First-principles data

We ran r2SCAN on V_O + N near the interface of a-HfO2 on a-SiO2 (a-SiO2 side of interface 1, d = 0.8 Å) (remark: one site in one model; shallow levels aren't counted) and found that its most stable defect charge state with the Fermi energy at the amorphous HfO2 valence-band edge is 0.00 e and its stable charge state at the CBM of amorphous HfO2 is -1 e.